{"compound": "monoclinic CsSrGa4H4", "space_group": "No. 10", "system": "neutral vacant H site (VH) (site 2 of 2), 40 atoms per supercell", "method": "r2SCAN", "density of states N(E) averaged over approximately EF ± 0.4 eV [states/eV per atom]": 0.161}
{"compound": "rhombohedral MgLi", "space_group": "No. 166", "method": "PBE", "density of states N(E) averaged over approximately EF ± 0.4 eV [states/eV per atom]": 0.414}
{"compound": "W (wolfram)", "method": "PBE", "density of states N(E) averaged over approximately EF ± 0.4 eV [states/eV per atom]": 0.480}
{"compound": "GeSi4C4Sn", "space_group": "P3m1", "method": "PBE", "density of states N(E) averaged over approximately EF ± 0.4 eV [states/eV per atom]": 0.137}
{"compound": "trigonal Li2AuP", "space_group": "No. 164", "system": "neutral antisite Au on the P sublattice (AuP), (0001) biaxial strain ε = +1.2% (indexed on the ordered crystal's axes), 72 atoms per cell", "method": "PBE+D3(BJ)", "density of states N(E) averaged over approximately EF ± 0.4 eV [states/eV per atom]": 0.115}
{"compound": "rhombohedral GdTh2Fe9", "space_group": "No. 160", "method": "PBEsol+U", "density of states N(E) averaged over approximately EF ± 0.4 eV [states/eV per atom]": 1.184, "spin polarization around the Fermi energy [%]": -33.48, "largest atomic spin magnetic moment [μB]": 6.741}
{"compound": "β-elemental tin", "method": "r2SCAN", "density of states N(E) averaged over approximately EF ± 0.4 eV [states/eV per atom]": 0.429}
{"compound": "tetragonal ordered Ti0.5Zr0.5N", "space_group": "No. 123", "method": "r2SCAN", "density of states N(E) averaged over approximately EF ± 0.4 eV [states/eV per atom]": 0.422}